First-principles data

Within SCAN, a neutral Hf vacancy defect (next to 6 N) in Hf4CN3 (space group R-3m, #166) (calculated in a cell of 32 atoms) is found to have a density of states within about 0.4 eV of the Fermi level of 0.223 states/eV per atom.
Within revPBE, WP2 (010) (space group Cmc2_1, #36) (t_film = 16.7 Å) (remark: doubtful: it includes the strain energy of another functional's geometry) is found to have a surface energy of 1.30 J/m2.
PbSnSe2 (100) (space group P4/nmm, #129) (t_film = 4.3 Å) was studied in r²SCAN, where its computed smallest direct gap equals 1.671 eV.
Mn substituting for Fe in Co2FeAl (space group Fm-3m) (1 in 8) was studied in PBEsol (remark: doubtful: the average over energy may be far from the value at the Fermi level itself, and can even change the other way), where its spin polarisation near the Fermi level equals 8.26 %.
Within HSE06@PBE, a sheet of HfZrSe4 (space group P21/m) (1 layer) is found to have a computed band gap of 1.26 eV.
A (11-20)-cut slab of AlBN2 (film thickness ~9 Å, {110}-oriented with respect to the parent cubic axes, Sb in place of the outermost N) was studied in PBEsol, where its ionization energy equals 4.78 eV.
Within r²SCAN, a neutral Na vacancy defect in NaTlO2 (space group R-3m, #166) (calculated in a cell of 28 atoms) is found to have a computed widest gap near the Fermi level of 1.071 eV and a computed gap between filled and empty levels of 0.000 eV.
Within PBEsol, Mg2Zn3O5 (space group R3m, #160) is found to have a lattice constant a of 3.230 Å and a lattice constant c of 39.41 Å.